{"compound": "low-density amorphous InGaZnO4 (4.75 g/cm³)", "system": "H atom (neighbours Zn at 1.76 Å (which has 3 O), Zn at 1.78 Å (4 O); nearest O at 2.26 and 2.35 Å) with the most spin in its sphere at interstitial H (charge 0; as H on metal; nearest metals Zn at 1.8 Å, Zn at 1.8 Å, In at 2.7 Å, Ga at 2.9 Å and In at 3.1 Å)", "method": "r²SCAN", "remark": "a learned potential made the glass; the structure isn't a minimum in HSE06; this form is never the stable one in HSE06", "isotropic ¹H hyperfine coupling [MHz]": 735, "principal ¹H hyperfine value (smallest in size) [MHz]": 731, "principal ¹H hyperfine value (middle in size) [MHz]": 735, "principal ¹H hyperfine value (largest in size) [MHz]": 739}